Q: What does r2SCAN+rVV10 give for Fe$_{2}$OBr$_{2}$F (space group No. 2)?
A: The total magnetic moment per atom is 0.00 μB/atom.

Q: What does r²SCAN give for ordered In$_{0.5}$Al$_{0.5}$N (space group No. 26)?
A: The total magnetic moment per atom is 0.00 μB/atom.

Task: estimate the r2SCAN+U result for Co3SCl4 (space group I212121).
Answer: total magnetic moment per atom 0.00 μB/atom

Q: What does rev-vdW-DF2 give for LiSbS$_{2}$ (space group No. 8)?
A: The total magnetic moment per atom is 0.00 μB/atom.

Task: estimate the r2SCAN+rVV10 result for CaBiUN$_{2}$ (space group No. 63).
Answer: volume per atom 20.0 Å³ per atom

Q: What does r²SCAN give for Cr$_{2}$MnFe$_{2}$B$_{2}$ (space group No. 65)?
A: The ΔE$_{f}$ is -0.14 eV/atom.

Q: What does GGA-PBE give for WCr2MnB4 (space group Imm2) (no spin)?
A: The bulk modulus K is 309 GPa.

Q: What does r²SCAN give for RbLiMgI$_{4}$ (space group No. 82)?
A: The ΔE$_{f}$ is -1.41 eV/atom.

Q: What does r²SCAN give for Th$_{2}$Re$_{3}$Mn (space group No. 194)?
A: The G-modulus is 34 GPa and the Young modulus is 97 GPa.

Task: estimate the r²SCAN result for SrB$_{2}$C$_{2}$ (space group No. 127).
Answer: volume per atom 11.9 Å³ per atom

Q: What does GGA-PBE give for Sr2Mn2PdSb4 (space group P4mm)?
A: The maximum local magnetic moment is 3.68 μB, the net magnetization is 0.00 T, the unsigned degree of spin polarisation at E$_{F}$ is 0.0 % and the ferromagnetic stabilization energy relative to the lowest competing magnetic order is -250 meV per magnetic atom.

Task: estimate the GGA-PBE result for AgHgF$_{8}$ (space group No. 2).
Answer: total magnetic moment per atom 0.00 μB/atom

Q: What does r²SCAN give for CdFeInS$_{4}$ (space group No. 156)?
A: The ΔE$_{f}$ is -0.63 eV/atom.

Q: What does r²SCAN give for Zr$_{2}$Re$_{3}$Fe (space group No. 194)?
A: The volume per atom is 16.8 Å³ per atom.

Task: estimate the r²SCAN result for Zr2NiPt (space group Amm2).
Answer: ΔE$_{f}$ -0.82 eV/atom

Q: What does GGA-PBE give for Ba4Fe2S4I5 (space group I4/m)?
A: The ΔE$_{f}$ is -1.51 eV/atom.